Simulation summary

Formula & Space group & System & Method & Remark & Result & measured \\
\hline
monoclinic HfO$_{2}$ & - & barium replacing hafnium (BaHf), charge -1, spin 1/2, about C1 symmetry, nucleus: Ba with 8 O at 2.38 to 3.27 Å, part of the defect, 4.43 Å from the atom with the most spin & r2SCAN on HSE06 geometries & this charge is never the stable one & e²qQ/h of ¹³⁷Ba -120 MHz; Voronoi atomic spin population ρ 0.024 electrons & - \\
the aqueous oxidation of the Si-H bond of SiH3-H by H2O2 with HF & - & 3 further explicit waters, etchant at 1 mol/L, its parts already together, one-step oxidation & r2SCAN-D4/SMD//B3LYP-D4 & this method missed its lab check & Gibbs free energy of association of the separated reactants into the reactant complex at 25 °C 24.9 kJ mol⁻¹; free energy of activation relative to isolated reactants at 25 °C for silicon–oxygen and hydrogen–oxygen bond formation with silicon–hydrogen and oxygen–oxygen bond cleavage and transfer of 4 H 98.9 kJ mol⁻¹; relative Gibbs energy of the post-reaction complex (25 °C, separated reactants as zero) -402.6 kJ mol⁻¹ & - \\
tetragonal GeO$_{2}$ & - & ruthenium replacing germanium (RuGe), charge 0, spin 1, about D2h symmetry, nucleus: Ge with 6 O at 1.86 to 1.92 Å, 2.91 Å from the atom with the most spin, mean of 2 alike & PBEsol on HSE06 geometries & the isotropic part lacks core polarization & isotropic ⁷³Ge hyperfine constant 4.58 MHz; ⁷³Ge dipolar hyperfine constant T (A∥ = a$_{iso}$ + 2T) 0.08 MHz & - \\
single In adatom on Si(100)-(2×1):Cl (1 Cl per Si dimer atom) & - & - & transition-state theory on PBEsol with r2SCAN+rVV10's prefactor & the same calculation in r2SCAN+rVV10 missed its lab check on barriers & Γ$_{hop}$ per path in the easiest direction at 25 °C 27000 s⁻¹; Γ$_{hop}$ per path in the easiest direction at 100 °C 880000 s⁻¹; Γ$_{hop}$ per path in the easiest direction at 250 °C 4.6e+07 s⁻¹; Γ$_{hop}$ per path in the easiest direction at 400 °C 4.1e+08 s⁻¹ & - \\
Hf$_{0.5}$Zr$_{0.5}$O$_{2}$/SiO$_{2}$/(001) Si heterostructure & - & O atom (bonded to 2 Si at 1.64 Å with an angle of 149°; 1.6 Å from the defect's centre; at the Si/SiO2 interface at the channel's lower face) at a Si dangling bond (backed by two Si and one O) (charge 0; spin moment 1 μB; 0.5 Å into the Si from the Si/SiO2 interface at the channel's lower face) in a stack & HSE06 hybrid DFT & one small model of the interface & ground-state intrinsic atomic orbital (IAO) charge on the oxygen atom -0.89 e & - \\
amorphous In-Ga-Zn-O (In:Ga:Zn = 2:1:3) & - & O atom (bonded to 2 Ga and 2 Zn; to 1 In, 1 Ga and 1 Zn without the defect; 2.92 Å from the defect) at an O vacancy (charge +2; the missing O was bonded to 1 Ga and 2 Zn; nearest metals Zn at 2.0 Å, Ga at 2.4 Å, Zn at 2.7 Å, Zn at 2.8 Å and Ga at 3.3 Å) & LAK on r2SCAN geometries & such values missed their lab check; a learned potential made the glass; includes a lasting rearrangement of the glass; the sign means little, as η is near 1 & ¹⁷O NMR quadrupolar coupling parameter C_Q 2.45 MHz & - \\
AlAs (F-43m) with Mg replacing 1.56% of the Al atoms (3.4×10²⁰ cm⁻³) & - & neutral dopants on a regular lattice, r2SCAN cell of the dopant-free crystal, SOC off & r2SCAN meta-GGA & not checked against measurements & E$_{F}$ depth below E$_{V}$ (undoped host in the RBA, same hole density p) 0.090 eV; g(E$_{F}$) of the undoped host in the rigid-band model at equal hole concentration 5.6e+21 per eV per cm³ & - \\
the gas-phase ligand exchange WOF4 + Al(N(CH3)2)3 → WO(N(CH3)2)F3 + Al(N(CH3)2)2F & - & - & ωB97X-D3(BJ) & - & S(products) − S(reactants) at 298 K and 1 bar 33.5 J/(mol K); ΔZPE_rxn 0.1 kJ mol⁻¹ & - \\
adsorbate-free GaAs(110) at an in-plane lattice strain of +1.5% & - & reaction Ga(CH3)3(g) → Ga(CH3)2* + CH3* (dissociative adsorption; Ga(CH3)2 goes to the As atom and CH3 to the Ga atom) at two bonded surface atoms (bare Ga and bare As), A = 1.39 nm² per surface cell & r2SCAN+rVV10 & - & Ga-As bond length of the newly formed bond in the product 2.42 Å; C-Ga bond length of the newly formed bond in the product 1.97 Å & - \\
amorphous In-Ga-Zn-O (In:Ga:Zn = 1:4:1) & - & O atom (neighbours Ga at 1.78 Å (which has 3 O), Ga at 1.88 Å (5 O), Zn at 1.93 Å (5 O); 2.77 Å from the defect) at an O vacancy holding one H (charge -1; as H on metal; the missing O was bonded to 3 Ga; nearest metals Ga at 1.6 Å, Ga at 1.7 Å, Ga at 2.1 Å, Ga at 3.4 Å and Ga at 3.5 Å) & HSE06 ΔSCF on r2SCAN geometries & not checked against measurements; a learned potential made the glass; metals trap two of the electrons, and in HSE06 such forms are almost never as stable as charge +1; without the cell's charged background, about 0.2 eV higher per unit of positive charge & ΔE$_{B}$(O 1s) with respect to the pristine-film O average -0.82 eV & - \\
rs-AlN with 4.17 cation% Be and 4.17 cation% Zr & - & fully relaxed, single Al$_{44}$Be$_{2}$Zr$_{2}$N$_{48}$ SQS & r2SCAN+rVV10 & - & effective CN of Al 5.9; d$_{mean}$(Al), bond length 2.023 Å; effective CN of Zr 5.9; d$_{mean}$(Zr), bond length 2.128 Å; effective CN of Be 3.1; d$_{mean}$(Be), bond length 1.766 Å & - \\
α-cristobalite SiO2(101) with 4.9 single silanols per nm² & - & band of the antisymmetric C-H stretch of CH3 bonded to N (the higher in wavenumber of 2 such; 5 modes per cell) at the reacting site after the step O-SiMe3* + Sn(NMe2)4 → O-Sn(NMe2)3* + SiMe3(NMe2) (earlier: SiMe3(NMe2) binds at O-H and loses NMe2 as HNMe2), 1.6 nm² cell & r2SCAN+rVV10 & such values missed their lab check in r2SCAN+rVV10; the product may have lower forms & position of the band's lowest-lying mode in the harmonic approximation 3096 1/cm; maximum harmonic wavenumber among the band's modes 3115 1/cm & - \\
antipolar o-ZrO$_{2}$ (Pbca) with 6.25% Nd cation substitution compensated by 1.56% vacancies on the O sublattice & - & lattice-matched to the polar phase's (111) plane under -2% biaxial strain, own minimum-energy orientation, cation disorder from a single Zr$_{30}$Nd$_{2}$O$_{63}$ SQS & r2SCAN+rVV10 & - & cell volume divided by the number of cation sites 33.45 Å3; mean biaxial stress (tension positive) -7.7 GPa & - \\
cyclo[CH(SiH)CHCHCHCH] adsorbed on Mo/Si-terminated tetragonal MoSi2(110) & - & - & optB88-vdW//rev-vdW-DF2 & the same calculation in rev-vdW-DF2 missed its lab check & formation energy E$_{f}$ with respect to gaseous SiH$_{4}$, CH$_{4}$ and H$_{2}$ 4.23 eV & - \\
amorphous In-Ga-Zn-O (In:Ga:Zn = 2:1:1) & - & In atom (bonded to 5 O; 2.69 Å from the defect) at interstitial H (charge -1; as H on metal; nearest metals In at 1.8 Å, In at 2.7 Å, Zn at 2.8 Å, Zn at 2.9 Å and Zn at 3.5 Å) & HSE06 on r2SCAN geometries & such values missed their lab check, which had only other elements; a learned potential made the glass; usually not the lowest form at this charge & C_Q(¹¹⁵In) -334 MHz & - \\
amorphous In-Ga-Zn-O (In:Ga:Zn = 1:1:2) & - & O atom (neighbours Zn at 1.83 Å (which has 4 O), Zn at 1.90 Å (4 O), In at 2.04 Å (5 O)), pristine structure from quench run 6, 1 eV line broadening, absolute energy scale set by the measured peak of ZnO & r2SCAN with half a core hole & such values missed their lab check; a learned potential made the glass & O K-edge absorption onset at a cross section of 0.25 Mb 531.91 eV; E$_{centroid}$ (O K-edge XAS, 528–548 eV) 538.55 eV; E$_{peak}$ of the O K-edge absorption (single peak) 537.1 eV & - \\
the aqueous cleavage of the Sn-O bond of Sn(OH)3-OZn(OH)(H2O)2 (a cluster model of an oxide of In, Ga, Zn or Sn, such as IGZO or ITO) by acid hydrolysis with H3O⁺ & - & 3 further explicit waters, etchant at 1 mol/L, hydrolysis & LC-ωPBE-D3(BJ)/SMD//B3LYP-D4 & this method missed its lab check; includes the metal's uptake of water; the metal may hold too few waters; forms with a further bridge, which can be much lower, were left out & Gibbs free energy of association of the separated reactants into the reactant complex at 25 °C -128.6 kJ mol⁻¹; free-energy level of the transition state relative to the separated reactants, Sn-O bond scission with H transfer, 25 °C -79.2 kJ mol⁻¹; relative Gibbs energy of the post-reaction complex (25 °C, separated reactants as zero) -104.8 kJ mol⁻¹ & - \\
gaseous Cr(CO)4(NCMe)⁺ & - & quartet, cation of: (acetonitrile)tetracarbonylchromium & ωB97X-D3(BJ) & a ground state's spin is unsure & center-to-ligand Cr-C separation 2.027 Å; Cr–N interatomic distance 2.128 Å; smallest ∠(C–Cr–C) 89 °; maximum C-Cr-C angle 162 °; angle between the Cr–C and Cr–N bonds 99 ° & - \\
monoclinic Ga$_{2}$O$_{3}$ & - & iridium replacing gallium (IrGa), 6-fold O-coordinated Ga site, mean distance 2.00 Å, total magnetic moment 1 μB for q = +1 and 0 μB for q = 0 & HISS & this method missed its lab check & donor level (+1/0) above E$_{v}$ 2.82 eV; donor level (+1/0) below E$_{c}$ 2.58 eV & Ga2O3 (C2/m): defect level below the conduction band = 2.25 eV (single crystal, for Ir, deep donor, Ir3+/Ir4+, Ga(II) site, optical threshold, photoinduced IR absorption) \\
amorphous In-Zn-O with In:Zn = 2:1 & - & O atom (bonded to 1 In and 2 Zn at 1.91 to 2.04 Å), non-defective cell, melt-quench realization 5 & r2SCAN meta-GGA & such values missed their lab check; a learned potential made the glass & ¹⁷O NMR quadrupolar coupling parameter C_Q 5.91 MHz; asymmetry parameter η of the electric field gradient tensor 0.46 & - \\
slab model of the monoclinic ZrO$_{2}$ (-101) surface (P21/c, free-standing, 8 cation layers) & - & 3 NH$_{3}$ adsorbed on each surface per 35 Å² cell & r2SCAN+rVV10 & not checked against measurements & Δd_1,2/d$_{bulk}$ (cation layers counted from the surface, average of both surfaces) -2.5 %; Δd_2,3/d$_{bulk}$ (cation layers counted from the surface, average of both surfaces) 1.5 %; Δd_3,4/d$_{bulk}$ (cation layers counted from the surface, average of both surfaces) 0.6 %; Δd_4,5/d$_{bulk}$ (cation layers counted from the surface, average of both surfaces) 0.2 % & - \\
α-Al$_{2}$O$_{3}$ & - & complex of magnesium replacing aluminum and zirconium replacing aluminum (MgAl–ZrAl), charge +1, spin 1/2, about C1 symmetry, nucleus: Mg with 6 O at 1.89 to 2.37 Å, part of the defect, 2.37 Å from the atom with the most spin & DD-PBE0 on HSE06 geometries & the isotropic part lacks core polarization & ²⁵Mg Fermi contact term a$_{iso}$ 2.01 MHz; anisotropic ²⁵Mg hyperfine coupling constant b (A∥ = a + 2b) -0.42 MHz & - \\
aqueous Ge-H hydrolysis of the SiGe model cluster Ge(GeH$_{3}$)(SiH$_{3}$)$_{2}$-H by H2O & - & in neat water with 3 additional explicit waters, direct route without adduct formation & ωB97M-V/SMD//B3LYP-D4 & this method missed its lab check; ωB97M-V's barriers for Ge and SiGe are far above those from measured etch rates & Gibbs free energy barrier at 25 °C (largest rise from the reactants or any preceding minimum) 193.9 kJ mol⁻¹; log10 of the per-bond transition state theory rate in s⁻¹ at 25 °C in pure H2O -21.2 & - \\
InGaZnO$_{4}$ (amorphous, quench rate = 3 K/ps) & - & H on metal at an O vacancy holding two H (charge +2) & LAK on r2SCAN geometries & such values missed their lab check, which had only other elements; a learned potential made the glass; some sites include a lasting rearrangement of the glass & mean abs(C_Q) for ²H over 8 sites 0.061 MHz; minimum magnitude of the ²H quadrupolar coupling constant C_Q over 8 sites 0.030 MHz; ²H C_Q magnitude (max. of 8 sites) 0.081 MHz; standard deviation (1σ) of the magnitude of the ²H quadrupolar coupling constant C_Q over 8 sites 0.016 MHz & - \\
the reaction N2* → 2 N* on Si/Ti-terminated Ti5Si3(0001) & - & - & harmonic transition-state theory on RPBE//rev-vdW-DF2 & the program warned about an electronic state; an adsorbed atom has sunk below the surface & log10 of the reverse rate constant in s⁻¹ at 300 °C, per site at unit coverages -40.6 & - \\
aqueous Si(OSiH$_{3}$)(OH)F-OSiH$_{3}$ + H$_{2}$F$_{3}$⁻ reaction (Si–O cleavage, SiO$_{2}$ cluster model) & - & associative pathway, 3 additional explicit waters, etchant concentration 1 mol/L & ωB97M-V/SMD//B3LYP-D4 & this method missed its lab check & gas-phase electronic energy term in the Gibbs free energy barrier ΔG‡ at 25 °C -97.9 kJ mol⁻¹; contribution of implicit solvation to the free energy of activation at 25 °C 56.6 kJ mol⁻¹; vibrational zero-point term in the activation Gibbs energy at T = 25 °C 15.1 kJ mol⁻¹; ΔH$_{therm}$ contribution to ΔG‡(25 °C) -2.4 kJ mol⁻¹; entropy term (-TΔS) of the free energy barrier at 25 °C 63.5 kJ mol⁻¹ & - \\
ordered Hf$_{0.5}$Zr$_{0.5}$O$_{2}$ & Pc & complex of strontium replacing hafnium and yttrium replacing hafnium (SrHf–YHf), polar orthorhombic phase, Hf and Zr in alternate (001) planes, charge 0, spin 1/2, about C1 symmetry, nucleus: Zr with 7 O at 2.08 to 2.30 Å, 2.11 Å from the atom with the most spin & DD-PBE0 on HSE06 geometries & a lower, rearranged state exists; the isotropic part lacks core polarization & Zr-91 spin-dipolar hyperfine constant A$_{dip}$ (A∥ = A$_{iso}$ + 2A_dip) 0.37 MHz & - \\
amorphous GeS2 & - & one N2 molecule, at one cell's lowest site, centred 3.79 Å from the nearest atom of the undisturbed glass, closest contact N to S 3.41 Å, at rest & r2SCAN+rVV10 & a learned potential made the glass & harmonic vibrational frequency of the guest's highest mode with the glass atoms frozen 2490 1/cm; 2nd highest harmonic frequency of the guest (host atoms fixed) 100 1/cm; ω$_{harm}$ of the guest (3rd highest mode, fixed host) 80 1/cm; harmonic vibrational frequency of the guest's 4th highest mode with the glass atoms frozen 60 1/cm; harmonic vibrational frequency of the guest's 5th highest mode with the glass atoms frozen 50 1/cm; harmonic vibrational frequency of the guest's 6th highest mode with the glass atoms frozen 40 1/cm & - \\
cristobalite-like GeSe$_{2}$ & I-42d & iridium replacing germanium (IrGe) & HSE06 hybrid DFT & a further charge may be stable & highest stable charge state 1 e & - \\
pre-reactive complex for the protonolysis reaction WO$_{2}$(NH$_{2}$)Cl + NH$_{3}$ → WO$_{2}$(NH$_{2}$)$_{2}$ + HCl in the gas phase & - & spin multiplicity 1 & ωB97X-D3(BJ) & - & molar entropy at 298 K and 1 bar referenced to the isolated reactants -144.6 J/(mol K); Hirshfeld charge of the first reactant fragment -0.28 e & - \\
an O vacancy near the interface of amorphous HfO2 on amorphous SiO2 (model 2) & - & 0.3 Å into the amorphous HfO2 from interface 1, total charge 0, reaction: the O vacancy + H2 → 2 H on its cations & r2SCAN meta-GGA & one path at one site in one model; the H2 is bound to the site; may include a change elsewhere in the stack; the start was held apart, and is no minimum; a doubtful saddle; no saddle lies above both ends; only H's modes are counted; not checked against measurements & ΔZPE of the forward barrier for H 0.000 eV; ΔZPE of the forward barrier for D 0.000 eV; ZPVE correction to the reverse reaction barrier with H 0.019 eV; ΔZPE‡_rev (D) 0.014 eV; ZPE correction to ΔE$_{rxn}$ with ordinary hydrogen (protium) -0.019 eV; ZPE correction to ΔE$_{rxn}$ with D in place of H -0.014 eV & - \\
Cu-on-Ni substitution at the coincidence heterointerface of Pnma NiSi(010) and WC-prototype TaN(0001) with Ta termination & - & areal solute density 1/1.42 nm⁻², commensurate 5:19 surface cells, θ = 7.4°, ε(TaN) = 3.5%, -3% & DFT (PBEsol) & the same calculation in r2SCAN missed its lab check; an idealized interface, with no sites tried inside the TaN; the conductor would break within itself first & Rice-Wang ΔW$_{sep}$ per solute, solute retained on the cleaved TaN surface (< 0 embrittling) 0.47 eV & - \\